Formula  Space group  System  Functional  Remark  Result
amorphous In-Ga-Zn-O (In:Ga:Zn = 4:2:3)  -  O atom (bonded to 2 In and 1 Zn; to 3 In and 1 Zn without the defect; 2.57 Å from the defect) at an O vacancy holding one H (charge -1; as H on metal; the missing O was bonded to 1 In, 1 Ga and 2 Zn; nearest metals Ga at 1.7 Å, Zn at 2.1 Å, In at 2.5 Å, Zn at 2.9 Å and Zn at 3.5 Å)  r²SCAN  not checked against measurements; a learned potential made the glass; it may ionize in a larger cell; metals trap two of the electrons, and in HSE06 such forms are almost never as stable as charge +1; without the cell's charged background, about 0.2 eV higher per unit of positive charge; with the core hole its sign may differ  ΔEB(O 1s, initial state) with respect to the pristine-film O average 0.47 eV; initial-state contribution to the O 1s binding energy shift, referenced to the same atom with no defect present -0.04 eV
O-transfer step from adsorbed N2O to the Ni(111) surface, N2O* → N2* + O*  -  -  optB88-vdW//rev-vdW-DF2  not checked against measurements  energy of reaction with all species adsorbed separately -2.78 eV
gas-phase ion-pair formation e⁻ + GeH2(py) → GeH2⁻ + pyridine⁺ + e⁻  -  py: pyridine  CCSD(T)//ωB97X-D3(BJ)  not checked against measurements  thermodynamic threshold (T = 0 K) 9.19 eV
zincite (zinc(II) oxide)  -  migration of the Cu_{Zn}–v_{Zn} pair, path: the lowest for long-range travel within one plane, charge -2  r²SCAN  not checked against measurements  activation energy for migration 1.10 eV
wz-Zn0.67Mg0.33O with 6.25% of the O sites vacant and no compensating defects  -  stress-free, one quasi-random Zn32Mg16O45 cell, single domain  PBEsol  not checked against measurements  piezoelectric stress coefficient e33 1.31 C m⁻²; piezoelectric stress coefficient e31 -0.53 C m⁻²; piezoelectric stress coefficient e15 -0.36 C m⁻²; piezoelectric modulus e31,f of a laterally clamped film -1.22 C m⁻²
CH3CH(CH3)CH3* → CH3CH(CH2)CH3* + H* on Al/Sc-terminated Al3Sc(111)  -  -  optB88-vdW//rev-vdW-DF2  the same calculation in rev-vdW-DF2 missed its lab check  Ea from the adsorbed reactant 1.37 eV; ETS relative to the gas-phase reactant 0.85 eV
single gas-phase pair of neutral Ge and Rb atoms  -  lowest electronic state found, relative to the separate atoms  scalar-relativistic MP2  not checked against measurements  pair potential V(r) at r = 1.5 Å 21.49 eV; pair potential V(r) at r = 1.6 Å 14.96 eV; pair potential V(r) at r = 1.8 Å 7.390 eV; pair potential V(r) at r = 2 Å 3.662 eV; pair potential V(r) at r = 2.2 Å 1.694 eV; pair potential V(r) at r = 2.4 Å 0.120 eV
one Rh atom on free-standing monolayer 1H-MoSe2 with O in place of one Se of the upper face  -  -  rev-vdW-DF2 on r2SCAN+rVV10 geometries  the same calculation in r2SCAN+rVV10 missed its lab check  E_bind at the most favourable binding site, free-atom reference, positive when bound 3.05 eV; transition-state energy relative to the isolated atom, for passage through the sheet -1.23 eV; energy at the most stable site relative to an adatom on the pristine sheet -0.05 eV; energy of the penetration transition state referenced to the adatom on the pristine sheet 1.78 eV
the gas-phase ion-pair formation e⁻ + AsMe2(iPr) → AsMe2⁻ + iPr⁺ + e⁻  -  -  PBE0-D3(BJ)//ωB97X-D3(BJ)  not checked against measurements  thermodynamic threshold (T = 0 K) 9.23 eV
gaseous FeBr2(CO)2  -  name: dibromodicarbonyliron  PBE0-D3(BJ)//ωB97X-D3(BJ)  not checked against measurements  ionization energy without geometry relaxation 8.95 eV; vertical electron affinity 2.04 eV; EA (adiabatic) 2.75 eV; first VDE of the corresponding monoanion 3.16 eV
amorphous InGaZnO4 of low density (5.24 g/cm³)  -  O atom (neighbours Ga at 2.02 Å (which has 5 O), Ga at 2.08 Å (4 O), In at 2.14 Å (4 O), In at 2.24 Å (5 O)), defect-free, quenched sample 3, 1 eV broadening, energy scale calibrated to ZnO's measured peak  r2SCAN with a full core hole  such values missed their lab check; a learned potential made the glass  O K-edge absorption onset at a cross section of 0.25 Mb 531.31 eV; O K-edge XAS intensity-weighted average energy (IWAE, 528–548 eV) 538.30 eV; energy position of peak 1 of 3 in the O K-edge X-ray absorption near-edge structure 536.1 eV; O K-edge absorption peak energy (2nd of 3 peaks) 538.3 eV; O K-edge XANES peak position (peak 3 of 3) 541.3 eV
one excess Zn atom in hydrogenated a-SiN at 20 at.% H  -  charge 0, mean over cells  r²SCAN  the glass is a bond-switching model  Bader charge of Zn at the transition state of migration 0.85 e; transition-state total magnetic moment for migration 0 Bohr magnetons; first-neighbor distance of Zn at the saddle point for migration 1.76 Å; deformation energy of the glass at the diffusion transition state 4.94 eV
HNMe2 adsorbed on bare Si(100), with buckled dimers (p(2×2))  -  coverage 0.85 per nm², intact  r2SCAN+rVV10  -  shortest interfacial N-Si bond, adsorbate N to substrate Si 1.94 Å; largest change in C-N bond length on adsorption 0.034 Å; largest change in C-H bond length on adsorption -0.014 Å; largest change in N-H bond length on adsorption 0.013 Å
ruthenium aluminide  Pm-3m, No. 221  interstitial chlorine (Cl_{i}) diffusion  RPBE + harmonic transition-state theory on rescaled r2SCAN geometries and vibrations  not checked against measurements; the small cell strains the saddle, raising its energy; most of the impurity would be trapped at vacancies, so a measured diffusivity would be lower  log10 diffusivity (m²/s, T = 100 °C) -22.5; log10 diffusivity (m²/s, T = 400 °C) -15.3; log10 diffusivity (m²/s, T = 800 °C) -11.9; apparent activation energy of the diffusion coefficient at 400 °C 1.21 eV; log₁₀[D₀/(m² s⁻¹)] at 400 °C -6.3
an extra Na atom in amorphous Na2Si2O5  -  charge +1, mean over cells  r²SCAN  a learned potential made the glass  Q_Bader(Na) at the initial minimum of the migration path 0.91 e; total spin moment at the initial state (IS) of the hop 0 Bohr magnetons; Na nearest-neighbor distance before migration 2.33 Å; E_strain of the glass (initial state of migration) 1.29 eV
one Cr atom on defect-free freestanding single-layer InSe  -  -  HSE06+rVV10 on r2SCAN+rVV10 geometries  not checked against measurements; the top is a crossing of two electronic states  permeation barrier across the sheet, referenced to the landing site 0.69 eV; energy barrier for passing through the monolayer from its lowest-energy site 0.86 eV
reaction Si2H6* + Br* → SiH3SiH2* + HBr* on Si-terminated C54-TiSi2(111) precovered with 8.8 Br per nm²  -  1.36 nm² cell  harmonic transition-state theory on r2SCAN+rVV10//rev-vdW-DF2  the same calculation in rev-vdW-DF2 missed its lab check on clean surfaces' barriers; the surface itself rearranges; an adsorbed state may be short-lived; the layer rearranges into a higher form than its reference, and a lower one may exist; the layer has a lower arrangement that the search missed; the barrier may be too high, as the path starts above the reactants' lowest state; the layer rearranges into a lower form than its reference; the search may have missed a lower arrangement of the layer; may include a further rebuilding of the surface; the layer is metastable  lg(k_rev/s⁻¹) at 300 °C, site-normalised, unit coverages 5.9
hydroxylated (-111) surface of monoclinic HfO2 with 2.3 terminal and 2.3 bridging OH groups per nm²  -  N atom (bonded to 2 C and Hf, and to Hf of the surface) of intact adsorbed HfCp(NMe2)3, coverage 0.76 per nm²  PBEsol ΔSCF on r2SCAN+rVV10 geometries  not checked against measurements  BE(N 1s) − BE(N 1s of N bound to 2 C and one Hf in gas-phase HfCp(NMe2)3) 0.75 eV
the gas-phase dissociative ionization e⁻ + Hf(OiPr)4 → Hf(OiPr)3⁺ + OiPr + 2 e⁻  -  -  PBE0-D3(BJ)//ωB97X-D3(BJ)  not checked against measurements  thermodynamic threshold (T = 0 K) 10.67 eV
the gas-phase ion-pair formation e⁻ + ZrF4(PH3) → ZrF3(PH3)⁺ + F⁻ + e⁻  -  -  B2GP-PLYP-D3(BJ)//ωB97X-D3(BJ)  not checked against measurements  thermodynamic threshold (T = 0 K) 9.52 eV
glassy Ga2O3  -  Ga atom (bonded to 4 O; to 5 O without the defect; 2.47 Å from the defect) at interstitial H (charge +1; as a hydroxyl; nearest metals Ga at 2.4 Å, Ga at 2.5 Å, Ga at 2.5 Å, Ga at 2.7 Å and Ga at 2.8 Å)  r²SCAN  such values missed their lab check; a learned potential made the glass  ⁷¹Ga quadrupole coupling constant (C_Q) 12.0 MHz; quadrupole asymmetry parameter η 0.39
gas-phase dissociative electron attachment e⁻ + InMe2(NHtBu) → InMe(NHtBu)⁻ + CH3  -  -  B2GP-PLYP-D3(BJ)//ωB97X-D3(BJ)  not checked against measurements  thermodynamic threshold (T = 0 K) 1.09 eV
reaction AlCpCl2* → AlCpCl* + Cl* on Al/Ni-terminated NiAl(110)  -  -  harmonic transition-state theory on r2SCAN+rVV10//rev-vdW-DF2  the same calculation in rev-vdW-DF2 missed its lab check on barriers  log10(kf/s⁻¹) at 200 °C 9.6; log10(kf/s⁻¹) at 300 °C 10.2; log10(kf/s⁻¹) at 400 °C 10.6; lg(k_rev/s⁻¹) at 300 °C, site-normalised, unit coverages 10.8; base-10 logarithm of the reactive sticking coefficient at 300 °C 0.0
gas-phase ion-pair formation e⁻ + GaMe2F → GaMeF⁺ + CH3⁻ + e⁻  -  -  r2SCAN-D4//ωB97X-D3(BJ)  not checked against measurements  thermodynamic threshold (T = 0 K) 10.47 eV